| Crystal | Symmetry | System | Theory | Remark | Result |
|---|---|---|---|---|---|
| half-Heusler YbPtSb | - | Sb_Pt^{×}, 24-atom cell | HSE | - | density of states within about 0.4 eV of the Fermi level 0.928 states/eV per atom |
| orthorhombic Rh5GaS8 | F222 | Se_S (next to 1 Ga and 3 Rh), 1 in 16 | GGA-PBEsol | - | density of states within about 0.4 eV of the Fermi level 0.428 states/eV per atom |
| orthorhombic Ca5NbN4F2 | Amm2 | V_F^{×}, 36-atom cell | r²SCAN | - | density of states within about 0.4 eV of the Fermi level 0.096 states/eV per atom |
| Sn4SbP2 | R-3m | In substituting for Sn (6-fold site), 1 in 16 | GGA-PBEsol | doubtful | density of states within about 0.4 eV of the Fermi level 0.392 states/eV per atom |
| triclinic Sn6As2Se3S | P-1 | - | WC | - | density of states within about 0.4 eV of the Fermi level 0.419 states/eV per atom |
| Ca2Cu4Zn3Al | P-4m2 | Pb substituting for Al, 1 in 4 | GGA-PBEsol | - | density of states within about 0.4 eV of the Fermi level 0.449 states/eV per atom |
| cubic Sc6ZrS8 | Fm-3m | V_Sc^{×}, 30-atom cell | MVS | - | density of states within about 0.4 eV of the Fermi level 0.438 states/eV per atom |
| tetragonal CaPt2B2C | I4/mmm | Pt_i^{×}, 30-atom cell | SOGGA | - | density of states within about 0.4 eV of the Fermi level 0.194 states/eV per atom |
| MgYSc2Zn4 | R-3m | La substituting for Y, 25% La | rev-vdW-DF2 | - | density of states within about 0.4 eV of the Fermi level 0.658 states/eV per atom |
| hexagonal Zr4C3P | P63/mmc | H_i^{×}, 48-atom cell | r²SCAN | - | density of states within about 0.4 eV of the Fermi level 0.192 states/eV per atom |
| Pd7Au | Fm-3m | - | r²SCAN | - | density of states within about 0.4 eV of the Fermi level 1.482 states/eV per atom |
| trigonal AuCuSn2 | P3m1 | As_Sn (site 4 of 8), 1 in 24 | HSE | - | density of states within about 0.4 eV of the Fermi level 0.302 states/eV per atom |
| cubic BaPtGe | P213 | - | GGA-PBEsol | - | density of states within about 0.4 eV of the Fermi level 0.294 states/eV per atom |
| monoclinic Sn2GeSi4C3 | Cm | - | LAK | - | density of states within about 0.4 eV of the Fermi level 0.139 states/eV per atom |
| orthorhombic Sc2IrCrO8 | Cmmm | - | vdW-DF | - | density of states within about 0.4 eV of the Fermi level 0.416 states/eV per atom; spin polarisation near the Fermi level 24.37 %; largest spin moment on one atom 1.373 μB |
| trigonal Ba4Ir2O9 | P-3m1 | - | SOGGA | - | density of states within about 0.4 eV of the Fermi level 0.493 states/eV per atom; spin polarisation near the Fermi level -5.69 %; largest spin moment on one atom 1.013 μB |
| hexagonal Ni3Zn4 | P63/m | Al_Zn (next to 9 Ni and 3 Zn), 1 in 16 | r²SCAN | - | density of states within about 0.4 eV of the Fermi level 0.484 states/eV per atom |
| hexagonal Y2PtSi3 | P6/mmm | - | LDA | - | density of states within about 0.4 eV of the Fermi level 0.341 states/eV per atom |
| Co4NiAl3 | Cmmm | - | LDA | - | density of states within about 0.4 eV of the Fermi level 0.860 states/eV per atom; spin polarisation near the Fermi level -16.48 %; largest spin moment on one atom 0.331 μB |
| Pt2Al3 | P-3m1 | Nb substituting for Al (6-fold site), 1 in 18 | r²SCAN+D3(BJ) | - | density of states within about 0.4 eV of the Fermi level 0.237 states/eV per atom |
| TiWNi2Si2 | P21/m | - | HSE | - | density of states within about 0.4 eV of the Fermi level 0.389 states/eV per atom |
| tetragonal Ca2Rh | I4/mcm | - | HSE | - | density of states within about 0.4 eV of the Fermi level 0.440 states/eV per atom |
| Ta6C3N | R3 | - | HSE | - | density of states within about 0.4 eV of the Fermi level 0.325 states/eV per atom |
| tetragonal PdZnIn4 | P4/mmm | Sn_In, 1 in 16 | r²SCAN | - | density of states within about 0.4 eV of the Fermi level 0.323 states/eV per atom |
| Ta4W3Mo | Pmmm | - | HSE | - | density of states within about 0.4 eV of the Fermi level 0.654 states/eV per atom |
| Y2AgGe2 | P4/mbm | neutral Ge-on-Ag antisite, 30-atom cell | HISS | - | density of states within about 0.4 eV of the Fermi level 0.298 states/eV per atom |
| orthorhombic Fe6B2Si | Immm | Os_Fe (10-fold site), 1 in 24 | r²SCAN | - | density of states within about 0.4 eV of the Fermi level 0.600 states/eV per atom; spin polarisation near the Fermi level -35.06 %; net spin moment of the cell 52.18 μB; largest spin moment on one atom 2.626 μB |
| orthorhombic Y4Cd4AlGa3 | Imm2 | - | r²SCAN | - | density of states within about 0.4 eV of the Fermi level 0.509 states/eV per atom |
| tetragonal SrLaSi4 | I-4m2 | - | r²SCAN-L | - | density of states within about 0.4 eV of the Fermi level 0.319 states/eV per atom |
| Sr3Ni4Sb4 | I-42m | neutral Ni-on-Sb antisite, 33-atom cell | GGA-PBEsol | - | density of states within about 0.4 eV of the Fermi level 0.805 states/eV per atom |
| monoclinic Ti2Pt2S3Se5 | Pm | P_S (site 3 of 3), 1 in 6 | GFN1-xTB (tight binding) | - | density of states within about 0.4 eV of the Fermi level 1.126 states/eV per atom |
| rhombohedral Sc2Fe3Ir | R-3m | Ir_Fe^{×}, 24-atom cell | HSE | - | density of states within about 0.4 eV of the Fermi level 0.318 states/eV per atom; spin polarisation near the Fermi level -6.08 %; net spin moment of the cell 27.38 μB; largest spin moment on one atom 3.127 μB |